First-principles data

crystal  space group  system  functional  remark  result  experiment
CoAuIn2  Cmmm  +3% biaxial strain in the (100) plane, other dimensions held  PBE  -  energy relative to the unstrained cell 17.42 meV/atom; mean in-plane stress, positive in tension 4.411 GPa  -
trigonal KAgSeO6  P312  under 12 GPa  PBE  doubtful  calculated smallest direct gap 1.022 eV  -
orthorhombic AgCu2Sn  Pmm2  -  r²SCAN  -  volume 15.7 Å³ per atom  -
orthorhombic copper monoxide  Cmce  -1.2% biaxial strain parallel to (001)  r²SCAN+rVV10  -  lattice constant a 3.860 Å; lattice constant b 5.134 Å; lattice constant c 7.910 Å; density 6.741 g/cm³; mean distance to the nearest neighbour 1.940 Å; shortest distance from O to its first shell of neighbours 1.940 Å  unstrained CuO (monoclinic, C2/c): density 6.4 g/cm³ (298 K)
rhombohedral RuCoNi2Al4  R-3m  -0.8% biaxial strain parallel to (0001)  PBE  -  volume 12.3 Å³ per atom  -
orthorhombic ordered Mg0.25Zn0.75O  Amm2  -2.4% biaxial strain parallel to (010)  PBEsol  -  mean electron mass 0.22 electron masses  -
tetragonal bismuth iron oxide  P4mm  -  vdW-DF  -  calculated band gap 0.68 eV  -
monoclinic TiNiGe2Si2  C2  -  PBE  -  density of states within about 0.2 eV of the Fermi level 0.569 states/eV per atom  -